{"compound": "O vacancy next to 2 substitutional N on 2 neighboring O sites, near the interface of amorphous Al2O3 on amorphous InGaZnO4", "system": "0.2 Å into the amorphous InGaZnO4 from interface 1", "method": "HISS", "remark": "one site in one model; a lower structure may be missing; involves a charge at which two N have bonded as N2 or its anion; includes a wider rearrangement of the stack; an unsure charge correction; not checked against measurements", "passivation reaction energy (negative if exothermic) exchanging atoms with N2 molecules and O2 molecules (Fermi level at mid-gap of amorphous InGaZnO4) [eV]": 4.68}